First-principles data

intermetallic MoCo2 (Cmcm), P = 15 GPa by PBEsol -> lowest optical phonon frequency at Γ (imaginary shown as negative) 137.9 cm-1
L12 AgCu3 (Pm-3m), on the lattice of PdCu3 by HSE06 -> calculated E_g 0.00 eV
Cs4Au4Se2TeS (Imm2) by HSE06 -> calculated E_g 2.56 eV
Pb2Cd2S3Te (R3m) by LDA (remark: doubtful: it includes the strain energy of another functional's geometry) -> formation energy from the elements -0.40 eV atom⁻¹
GaAlNAs (Pmn21) by vdW-DF3-opt2 -> density of states within about 0.4 eV of the Fermi energy 0.077 states/eV per atom
intermetallic AlPt (Pm-3m), at the lattice parameters of ScPt by PBEsol -> avg. NN distance r_NN 2.823 Å, avg. NN distance at the Al site (8 neighbors) 2.823 Å
LaLu3N2Se2F2 (Cm), +1% equibiaxial strain in (010) by r²SCAN -> lattice constant a 13.39 Å, cell parameter along the b axis 3.785 Å, c 9.648 Å, density ρ 7.688 g/cm³, avg. NN distance r_NN 2.380 Å, shortest N–X distance (X in the first shell) 2.172 Å
InAl2N3 (indium aluminum nitride) (P3m1), +1.5% [0001] uniaxial strain by r²SCAN -> lattice constant a 3.217 Å, c 8.145 Å, density ρ 4.794 g/cm³, avg. NN distance r_NN 1.929 Å, shortest Al–X distance (X in the first shell) 1.867 Å, maximum distance from Al to its first-shell neighbors 1.959 Å
SrZnC2O6 (R-3), +1.5% equibiaxial strain in (10-10) by SevenNet-l3i5+D3(BJ) (machine-learned potential) -> average volume per atom 12.0 Å^3/atom
germanium disulphide (Pna21) by r²SCAN -> density ρ 3.158 g/cm³, avg. NN distance r_NN 2.220 Å, lattice constant a 6.062 Å, cell parameter along the b axis 7.955 Å, c 5.965 Å, Ge–neighbour distance averaged over the 4 closest atoms 2.229 Å [measured: GeS2 (β (low-temperature form)): density = 2.99 g/cm³]
2H-SiGe by r²SCAN -> calculated lowest direct band-gap energy E_dir 0.781 eV
intermetallic SrPdZnGa2 (I-4m2) by r²SCAN -> bulk resistivity × MFP, c direction 16.09 10⁻¹⁶ Ω m²